Calculated properties

[DFT-PBE] MgZn2O3 (space group P3m1, No. 156), neutral Zn vacancy defect (site 2 of 2), 24-atom supercell under +0.75% (0001) biaxial strain ({111} of the parent cubic lattice), pure-element chemical potentials: defect formation enthalpy ΔHf = 5.42 eV
[DFT-PBEsol] Mo3CrN4 (space group P-6m2, No. 187), neutral H in an interstitial position, supercell size: 32 atoms, reference: pure elements: defect formation enthalpy ΔHf = 1.40 eV
[DFT-r2SCAN] Si3GeO8 (space group C2, No. 5), neutral Si vacancy defect (site 1 of 2), supercell size: 24 atoms, reference: pure elements: defect formation enthalpy ΔHf = 16.04 eV
[DFT-PBEsol] Heusler FeCo2Ge (space group Fm-3m, No. 225), neutral Fe vacancy defect, supercell size: 32 atoms, reference: pure elements: defect formation enthalpy ΔHf = 0.24 eV
[PBE+D3(BJ)] Bi5SbSeTe5 (space group P3m1, No. 156), neutral Te vacancy defect (site 1 of 5), supercell size: 36 atoms, reference: pure elements: defect formation enthalpy ΔHf = 1.72 eV
[PET-MAD-S 1.6 (machine-learned potential)] WPtS3Te (space group P3m1, No. 156), neutral Pt on the W site, supercell size: 24 atoms, reference: pure elements (remark: doubtful: it includes the strain energy of another functional's geometry): defect formation enthalpy ΔHf = 2.23 eV
[PET-MAD-S 1.6+D3(BJ) (machine-learned potential)] WMoSe3Te (space group P3m1, No. 156), neutral Te on the Se site (site 3 of 3), supercell size: 24 atoms, reference: pure elements: defect formation enthalpy ΔHf = 0.73 eV
[DFT (LDA)] WMoS2Te2 (space group P3m1, No. 156), neutral S vacancy defect (next to 3 Mo), supercell size: 24 atoms, reference: pure elements (remark: doubtful: it includes the strain energy of another functional's geometry): defect formation enthalpy ΔHf = 3.81 eV
[PET-OMAD-S (machine-learned potential)] Ag6InSn (space group P4/mmm, No. 123), neutral In vacancy defect, supercell size: 32 atoms, reference: pure elements: defect formation enthalpy ΔHf = 1.21 eV
[SevenNet-0 (machine-learned potential)] ZnCdAl4O8 (space group F-43m), neutral O vacancy (next to 3 Al and 1 Cd), 28-atom cell, from the pure elements: defect formation enthalpy ΔHf = 5.26 eV
[DFT (LDA)] SnSiC2 (space group P-4m2, No. 115), neutral Si vacancy defect, supercell size: 32 atoms, reference: pure elements (remark: doubtful: it includes the strain energy of another functional's geometry): defect formation enthalpy ΔHf = 8.20 eV
[DFT (LDA)] TaWSe4 (space group P-6m2), neutral Ta vacancy, 24-atom cell, from the pure elements (remark: doubtful: it includes the strain energy of another functional's geometry): defect formation enthalpy ΔHf = 3.92 eV
[rev-vdW-DF2] RuB2 (space group Pmmn), neutral Ru vacancy, 24-atom cell, B-rich (remark: doubtful: it includes the strain energy of another functional's geometry): defect formation enthalpy ΔHf = 3.13 eV
[PET-OMat-S (machine-learned potential)] willemite-II Si3N4 (space group I-43d), neutral N vacancy, 28-atom cell, Si-rich: defect formation enthalpy ΔHf = 2.67 eV
[DFT-r2SCAN] Mg5ZnO6 (space group Amm2, No. 38), neutral O vacancy defect (site 5 of 6), supercell size: 48 atoms, reference: pure elements (remark: doubtful: it includes the strain energy of another functional's geometry): defect formation enthalpy ΔHf = 6.03 eV
[SevenNet-0 (machine-learned potential)] L12 Pt3Fe (space group Pm-3m, No. 221), neutral Fe vacancy defect, 32-atom cell, Fe-rich growth conditions: defect formation enthalpy ΔHf = 1.24 eV